Calculations on Mg4Mn5Te3O18 (C2/c) with r2SCAN+U yield an energy above hull of 44 meV/atom, a density of 4.85 g/cm³ and a formation energy with spin-orbit coupling of -2.033 eV/atom.

Calculations on Ti3Rh2Au3 (P-62m) with r²SCAN yield an absorption of a small sphere in water (400 to 700 nm) of 12 μm²/μm³ and an absorption of a small sphere in water (700 to 1350 nm) of 4.1 μm²/μm³.

Calculations on BeCr2Se4 (Fd-3m) with r²SCAN yield an electrons per atom (filled shells, Cr 3d) of 4.7, a band centre from the valence band top (filled shells, Cr 3d) of -2.29 eV, an electrons per atom (filled shells, Se 4p) of 4.6 and a band centre from the valence band top (filled shells, Se 4p) of -3.09 eV.

With r²SCAN, we obtain for Nd(SO4)(OH) (P2_1/c) (remark: 4f levels left out) a gap slope with pressure of 11.3 meV/GPa, a computed gap slope with log volume of -1.00 eV and a hydrostatic bulk modulus of 88.5 GPa.